First-principles data

* SiH3(NiPr2) on fluorinated α-Al2O3(0001) with 15.3 bridging F/nm², coverage 0.73 per nm², intact: r2SCAN+rVV10 smallest interatomic distance between non-bonded adsorbate H and surface F atoms 2.53 Å
* HCl* on rutile GeO2(110) fluorinated with 5.6 on-top and 5.6 bridging F per nm², coverage 0.93 per nm², intact: r2SCAN+rVV10 smallest interatomic distance between non-bonded adsorbate H and surface F atoms 2.22 Å, largest Cl-H bond length change, adsorbed minus free molecule 0.007 Å
* H2S adsorbed on fluorinated rutile TiO2(110), with 5.2 terminal F and 5.2 bridging F per nm², coverage 0.87 per nm², intact: r2SCAN+rVV10 (remark: the gap nearly closes, so it's sensitive to the cell and method; the surface is metastable, as it has a lower form) smallest interatomic distance between non-bonded adsorbate H and surface F atoms 2.28 Å, largest S-H bond length change, adsorbed minus free molecule 0.002 Å
* NMe3 adsorbed on β-Si3N4(0001) with 6.0 F and 6.0 NH per nm², coverage 0.67 per nm², intact: r2SCAN+rVV10 smallest interatomic distance between non-bonded adsorbate H and surface F atoms 2.42 Å
* aniline adsorbed on amorphous SiO2 with 4.1 F per nm², coverage 0.69 per nm², intact: r2SCAN+rVV10 (remark: one small patch, and a learned potential made the glass; the surface is metastable, as it has a lower form) smallest interatomic distance between non-bonded adsorbate H and surface F atoms 2.29 Å